First-principles data

Gd-substituted polar orthorhombic Hf0.5Zr0.5O2 with Gd on 6.25% of cation sites and 1.56% of the O sites vacant to compensate it, zero stress, single Hf15Zr15Gd2O63 SQS, single domain, axis 1 ∥ long axis, axis 3 ∥ P (fluorite reference) by r2SCAN meta-GGA (remark: not checked against measurements) => piezoelectric constant d33 -1.9 pm/V, piezoelectric constant d31 -3.0 pm/V, piezoelectric constant d32 -2.6 pm/V, piezoelectric constant d15 -3.4 pm/V, piezoelectric constant d24 7.6 pm/V, piezoelectric constant d33,f of a clamped film (along c) -3.61 pm/V
wz-Al0.67Sc0.33N with a cation-site In concentration of 2.08%, cell and ions relaxed to zero stress, one Al31Sc16InN48 SQS cell, single ferroelectric domain by r2SCAN meta-GGA (remark: the same calculation in r2SCAN+rVV10 missed its lab check) => piezoelectric constant d33 20.4 pm/V, piezoelectric constant d31 -7.4 pm/V, piezoelectric constant d15 -2.4 pm/V, piezoelectric constant d33,f of a clamped film (along c) 11.23 pm/V
Gd-substituted polar orthorhombic Hf0.25Zr0.75O2 with Gd on 12.5% of cation sites and 3.12% of the O sites vacant to compensate it, zero stress, single Zr21Hf7Gd4O62 SQS, single domain, axis 1 ∥ long axis, axis 3 ∥ P (fluorite reference) by HSE06 hybrid DFT (remark: not checked against measurements; the polar phase is strongly distorted; a more distorted form of the stress-free polar phase is lower; uncertain, as one strain is very soft; linear only in small strains; functionals disagree widely) => piezoelectric constant d33 0.3 pm/V
wurtzite-type Al0.75Sc0.25N doped with silicon on 2.08% of the cation sites and carbon on 2.08% of the anion sites, cell and ions relaxed to zero stress, one Al35Sc12SiCN47 SQS cell, single ferroelectric domain by r2SCAN meta-GGA (remark: the same calculation in r2SCAN+rVV10 missed its lab check) => piezoelectric constant d33 14.4 pm/V, piezoelectric constant d31 -5.3 pm/V, piezoelectric constant d15 -2.3 pm/V, piezoelectric constant d33,f of a clamped film (along c) 9.02 pm/V
wurtzite Al0.75Sc0.25N with Y on 16.7% of the cation sites, stress-free, one quasi-random Al28Sc12Y8N48 cell, single domain by HSE06 hybrid DFT (remark: the same calculation in r2SCAN+rVV10 missed its lab check) => piezoelectric constant d33 27.5 pm/V, piezoelectric constant d31 -10.5 pm/V, piezoelectric constant d15 -3.1 pm/V, piezoelectric constant d33,f of a clamped film (along c) 13.40 pm/V
polar o-phase of ZrO2 (Pca2_1) with Si substituting 6.25% of the cations and 1.56% of the O sites left vacant without charge compensation, zero stress, single Zr30Si2O63 SQS, single domain, axis 1 ∥ long axis, axis 3 ∥ P (fluorite reference) by HSE06 hybrid DFT (remark: not checked against measurements) => piezoelectric constant d33 -2.5 pm/V, piezoelectric constant d31 -5.5 pm/V, piezoelectric constant d32 -1.3 pm/V, piezoelectric constant d15 -7.2 pm/V, piezoelectric constant d24 7.9 pm/V, piezoelectric constant d33,f of a clamped film (along c) -4.16 pm/V
w-AlN with 4.17% of the anion sites occupied by C and 4.17% by O, no external stress, supercell composition Al48C2N44O2, one polar domain by GGA-PBEsol (remark: the same calculation in r2SCAN+rVV10 missed its lab check) => piezoelectric constant d33 6.7 pm/V, piezoelectric constant d31 -2.7 pm/V, piezoelectric constant d15 -3.0 pm/V, piezoelectric constant d33,f of a clamped film (along c) 5.01 pm/V
wz-AlN with a cation-site La concentration of 4.17%, cell and ions relaxed to zero stress, one Al46La2N48 SQS cell, single ferroelectric domain by r2SCAN meta-GGA (remark: the same calculation in r2SCAN+rVV10 missed its lab check) => piezoelectric constant d33 5.5 pm/V, piezoelectric constant d31 -2.3 pm/V, piezoelectric constant d15 -3.7 pm/V, piezoelectric constant d33,f of a clamped film (along c) 4.19 pm/V
wurtzite AlN with Mg on 18.8% of the cation sites and compensating vacancies on 6.25% of the N sites, stress-free, one quasi-random Al39Mg9N45 cell, single domain by r2SCAN+rVV10 (remark: this method missed its lab check) => piezoelectric constant d33 11.2 pm/V, piezoelectric constant d31 -3.9 pm/V, piezoelectric constant d15 -3.3 pm/V, piezoelectric constant d33,f of a clamped film (along c) 7.93 pm/V
polar orthorhombic (Pca21) ZrO2 with Sc on 6.25% of the cation sites and compensating vacancies on 1.56% of the O sites, stress-free, one quasi-random Zr30Sc2O63 cell, single domain, axis 1 the long one and 3 along the polarization as counted from fluorite by GGA-PBEsol (remark: not checked against measurements) => piezoelectric constant d33 -2.1 pm/V, piezoelectric constant d31 -1.7 pm/V, piezoelectric constant d32 -3.1 pm/V, piezoelectric constant d15 -2.7 pm/V, piezoelectric constant d24 10.0 pm/V, piezoelectric constant d33,f of a clamped film (along c) -3.69 pm/V
wurtzite AlN with Si on 8.33% of the cation sites and C on 8.33% of the anion sites, stress-free, one quasi-random Al44Si4C4N44 cell, single domain by GGA-PBEsol (remark: the same calculation in r2SCAN+rVV10 missed its lab check) => piezoelectric constant d33 6.1 pm/V, piezoelectric constant d31 -2.5 pm/V, piezoelectric constant d15 -2.9 pm/V, piezoelectric constant d33,f of a clamped film (along c) 4.61 pm/V
orthorhombic Pca2_1 ZrO2 with Al and Ti on 12.5% and 6.25% of the cation sites and compensating V_O on 3.12% of the O sites, zero stress, single Zr26Al4Ti2O62 SQS, single domain, axis 1 ∥ long axis, axis 3 ∥ P (fluorite reference) by GGA-PBEsol (remark: not checked against measurements; uncertain, as one strain is very soft) => piezoelectric constant d33 -5.2 pm/V, piezoelectric constant d31 -4.6 pm/V, piezoelectric constant d32 -0.4 pm/V, piezoelectric constant d15 -7.6 pm/V, piezoelectric constant d24 6.0 pm/V
polar orthorhombic (Pca21) Hf0.5Zr0.5O2 with Bi on 18.8% of the cation sites and compensating vacancies on 4.69% of the O sites, stress-free, one quasi-random Hf13Zr13Bi6O61 cell, single domain, axis 1 the long one and 3 along the polarization as counted from fluorite by r2SCAN meta-GGA (remark: not checked against measurements; uncertain, as one strain is very soft) => piezoelectric constant d33 4.8 pm/V, piezoelectric constant d31 2.2 pm/V, piezoelectric constant d32 -11.9 pm/V, piezoelectric constant d15 -0.9 pm/V, piezoelectric constant d24 8.9 pm/V
wurtzite AlN with Ca on 8.33% of the cation sites and O on 8.33% of the anion sites, stress-free, one quasi-random Al44Ca4N44O4 cell, single domain by GGA-PBEsol (remark: the same calculation in r2SCAN+rVV10 missed its lab check) => piezoelectric constant d33 8.6 pm/V, piezoelectric constant d31 -3.4 pm/V, piezoelectric constant d15 -3.6 pm/V, piezoelectric constant d33,f of a clamped film (along c) 5.98 pm/V
wurtzite-type Al0.75Sc0.25N doped with zinc on 8.33% of the cation sites and oxygen on 8.33% of the anion sites, cell and ions relaxed to zero stress, one Al32Sc12Zn4N44O4 SQS cell, single ferroelectric domain by GGA-PBEsol (remark: the same calculation in r2SCAN+rVV10 missed its lab check) => piezoelectric constant d33 20.3 pm/V, piezoelectric constant d31 -7.5 pm/V, piezoelectric constant d15 -3.2 pm/V, piezoelectric constant d33,f of a clamped film (along c) 11.56 pm/V
wurtzite-type AlN doped with beryllium on 8.33% of the cation sites and oxygen on 8.33% of the anion sites, cell and ions relaxed to zero stress, one Al44Be4N44O4 SQS cell, single ferroelectric domain by r2SCAN meta-GGA (remark: the same calculation in r2SCAN+rVV10 missed its lab check) => piezoelectric constant d33 5.1 pm/V, piezoelectric constant d31 -1.8 pm/V, piezoelectric constant d15 -1.9 pm/V, piezoelectric constant d33,f of a clamped film (along c) 4.12 pm/V
wz-Al0.83Sc0.17N with a cation-site In concentration of 16.7%, cell and ions relaxed to zero stress, one Al32Sc8In8N48 SQS cell, single ferroelectric domain by DFT-LDA (remark: the same calculation in r2SCAN+rVV10 missed its lab check) => piezoelectric constant d33 10.8 pm/V, piezoelectric constant d31 -4.5 pm/V, piezoelectric constant d15 -4.2 pm/V, piezoelectric constant d33,f of a clamped film (along c) 6.67 pm/V
polar orthorhombic (Pca21) ZrO2 with Lu on 6.25% of the cation sites and Nb on 6.25% of the cation sites, stress-free, one quasi-random Zr28Lu2Nb2O64 cell, single domain, axis 1 the long one and 3 along the polarization as counted from fluorite by r2SCAN meta-GGA (remark: not checked against measurements) => piezoelectric constant d33 -1.9 pm/V, piezoelectric constant d31 -4.8 pm/V, piezoelectric constant d32 -2.9 pm/V, piezoelectric constant d15 -4.1 pm/V, piezoelectric constant d24 9.4 pm/V, piezoelectric constant d33,f of a clamped film (along c) -4.08 pm/V
polar orthorhombic (Pca21) ZrO2 with Ge on 3.12% of the cation sites and Ti on 3.12% of the cation sites, stress-free, one quasi-random Zr30GeTiO64 cell, single domain, axis 1 the long one and 3 along the polarization as counted from fluorite by r2SCAN meta-GGA (remark: not checked against measurements) => piezoelectric constant d33 -2.0 pm/V, piezoelectric constant d31 -8.4 pm/V, piezoelectric constant d32 -3.1 pm/V, piezoelectric constant d15 -8.1 pm/V, piezoelectric constant d24 12.0 pm/V, piezoelectric constant d33,f of a clamped film (along c) -4.79 pm/V
wz-Ga0.75Sc0.25N with a cation-site In concentration of 12.5%, cell and ions relaxed to zero stress, one Ga30Sc12In6N48 SQS cell, single ferroelectric domain by r2SCAN+rVV10 (remark: this method missed its lab check) => piezoelectric constant d33 9.9 pm/V, piezoelectric constant d31 -4.1 pm/V, piezoelectric constant d15 -3.9 pm/V, piezoelectric constant d33,f of a clamped film (along c) 6.08 pm/V
polar o-HfO2 co-doped with cation-site Nb (3.12%) and anion-site N (1.56%), zero stress, single Hf31NbO63N SQS, single domain, axis 1 ∥ long axis, axis 3 ∥ P (fluorite reference) by GGA-PBEsol (remark: not checked against measurements) => piezoelectric constant d33 -1.8 pm/V, piezoelectric constant d31 -3.0 pm/V, piezoelectric constant d32 -2.0 pm/V, piezoelectric constant d15 -2.9 pm/V, piezoelectric constant d24 8.0 pm/V, piezoelectric constant d33,f of a clamped film (along c) -3.34 pm/V
polar orthorhombic (Pca21) ZrO2 with Cd on 9.38% of the cation sites and compensating vacancies on 4.69% of the O sites, stress-free, one quasi-random Zr29Cd3O61 cell, single domain, axis 1 the long one and 3 along the polarization as counted from fluorite by HSE06 hybrid DFT (remark: not checked against measurements; the polar phase is strongly distorted) => piezoelectric constant d33 2.7 pm/V, piezoelectric constant d31 3.6 pm/V, piezoelectric constant d32 -4.0 pm/V, piezoelectric constant d15 6.6 pm/V, piezoelectric constant d24 11.5 pm/V, piezoelectric constant d33,f of a clamped film (along c) 2.14 pm/V
wz-GaN with a cation-site In concentration of 33.3%, cell and ions relaxed to zero stress, one Ga32In16N48 SQS cell, single ferroelectric domain by r2SCAN+rVV10 (remark: this method missed its lab check) => piezoelectric constant d33 4.3 pm/V, piezoelectric constant d31 -2.2 pm/V, piezoelectric constant d15 -4.8 pm/V, piezoelectric constant d33,f of a clamped film (along c) 2.99 pm/V
wz-GaN with a cation-site Sb concentration of 25%, cell and ions relaxed to zero stress, one Ga36Sb12N48 SQS cell, single ferroelectric domain by GGA-PBEsol (remark: the same calculation in r2SCAN+rVV10 missed its lab check; the gap is narrow, which makes responses unsure; functionals disagree widely) => piezoelectric constant d33 -3.3 pm/V, piezoelectric constant d33,f of a clamped film (along c) -1.75 pm/V
polar orthorhombic (Pca21) Hf0.5Zr0.5O2 with V on 12.5% of the cation sites and compensating vacancies on 3.12% of the cation sites, stress-free, one quasi-random Zr14Hf13V4O64 cell, single domain, axis 1 the long one and 3 along the polarization as counted from fluorite by r2SCAN meta-GGA (remark: not checked against measurements; the polar phase is strongly distorted; uncertain, as one strain is very soft) => piezoelectric constant d33 -6.5 pm/V, piezoelectric constant d31 -17.9 pm/V, piezoelectric constant d32 1.7 pm/V, piezoelectric constant d15 -18.9 pm/V, piezoelectric constant d24 5.4 pm/V
polar orthorhombic (Pca21) Hf0.5Zr0.5O2 with S on 6.25% of the anion sites, zero stress, single Hf16Zr16O60S4 SQS, single domain, axis 1 ∥ long axis, axis 3 ∥ P (fluorite reference) by DFT-LDA (remark: not checked against measurements) => piezoelectric constant d33 -6.2 pm/V, piezoelectric constant d31 1.1 pm/V, piezoelectric constant d32 -2.2 pm/V, piezoelectric constant d15 -0.1 pm/V, piezoelectric constant d24 15.9 pm/V, piezoelectric constant d33,f of a clamped film (along c) -6.72 pm/V
polar orthorhombic (Pca21) Hf0.5Zr0.5O2 with Sr on 3.12% of the cation sites and compensating vacancies on 1.56% of the O sites, stress-free, one quasi-random Zr16Hf15SrO63 cell, single domain, axis 1 the long one and 3 along the polarization as counted from fluorite by r2SCAN meta-GGA (remark: not checked against measurements) => piezoelectric constant d33 -1.7 pm/V, piezoelectric constant d31 -3.3 pm/V, piezoelectric constant d32 -2.9 pm/V, piezoelectric constant d15 -3.7 pm/V, piezoelectric constant d24 6.9 pm/V, piezoelectric constant d33,f of a clamped film (along c) -3.53 pm/V
wz-GaN with a cation-site Er concentration of 25%, cell and ions relaxed to zero stress, one Ga36Er12N48 SQS cell, single ferroelectric domain by GGA-PBEsol (remark: the same calculation in r2SCAN+rVV10 missed its lab check) => piezoelectric constant d33 11.1 pm/V, piezoelectric constant d31 -4.8 pm/V, piezoelectric constant d15 -4.4 pm/V, piezoelectric constant d33,f of a clamped film (along c) 6.54 pm/V
orthorhombic Pca2_1 ZrO2 with Gd and Sc on 3.12% and 3.12% of the cation sites and compensating V_O on 1.56% of the O sites, zero stress, single Zr30GdScO63 SQS, single domain, axis 1 ∥ long axis, axis 3 ∥ P (fluorite reference) by DFT-LDA (remark: not checked against measurements) => piezoelectric constant d33 -3.4 pm/V, piezoelectric constant d31 0.0 pm/V, piezoelectric constant d32 -2.8 pm/V, piezoelectric constant d15 -1.4 pm/V, piezoelectric constant d24 10.0 pm/V, piezoelectric constant d33,f of a clamped film (along c) -4.40 pm/V
polar orthorhombic (Pca21) ZrO2 with Sn on 6.25% of the cation sites, stress-free, one quasi-random Zr30Sn2O64 cell, single domain, axis 1 the long one and 3 along the polarization as counted from fluorite by r2SCAN meta-GGA (remark: not checked against measurements) => piezoelectric constant d33 -3.1 pm/V, piezoelectric constant d31 -8.5 pm/V, piezoelectric constant d32 -2.8 pm/V, piezoelectric constant d15 -6.1 pm/V, piezoelectric constant d24 7.0 pm/V, piezoelectric constant d33,f of a clamped film (along c) -5.58 pm/V
polar orthorhombic (Pca21) HfO2 with N on 3.12% of the anion sites and F on 3.12% of the anion sites, unstressed Hf32O60N2F2 supercell, single-domain, long axis labelled 1, positive 3 along the polarization relative to the fluorite parent phase by r2SCAN meta-GGA (remark: not checked against measurements) => piezoelectric constant d33 -0.9 pm/V, piezoelectric constant d31 -3.6 pm/V, piezoelectric constant d32 -1.8 pm/V, piezoelectric constant d15 -3.2 pm/V, piezoelectric constant d24 6.1 pm/V, piezoelectric constant d33,f of a clamped film (along c) -2.41 pm/V
wurtzite AlN with Nd on 16.7% of the cation sites, stress-free, one quasi-random Al40Nd8N48 cell, single domain by DFT-LDA (remark: the same calculation in r2SCAN+rVV10 missed its lab check) => piezoelectric constant d33 7.9 pm/V, piezoelectric constant d31 -3.7 pm/V, piezoelectric constant d15 -6.5 pm/V, piezoelectric constant d33,f of a clamped film (along c) 5.07 pm/V